Crystal & Case & Functional & Remark & Calculated mean energy of the fourth-lowest majority-spin impurity band in the gap (above the valence band edge) [eV] & Calculated bottom of the fourth-lowest majority-spin impurity band in the gap (above the valence band edge) [eV] & Calculated top of the fourth-lowest majority-spin impurity band in the gap (above the valence band edge) [eV] & Filling of the fourth-lowest majority-spin impurity band in the gap [%] & Share on Mo of the fourth-lowest majority-spin impurity band in the gap [%] & Share on Mo's neighbors of the fourth-lowest majority-spin impurity band in the gap [%] \\
\hline
MgZnO2, Pmc2₁ phase, with 6.25% of Zn replaced by Mo (1.3 × 10^21 cm^-3) & ordered alloy, periodic array of neutral dopants, at the undoped r2SCAN lattice, site symmetry 1, no spin-orbit coupling & TASK on r²SCAN geometries & not checked against measurements; another form is close in energy, and other methods may prefer it & 3.21 & 3.17 & 3.22 & 100 & 72 & 21 \\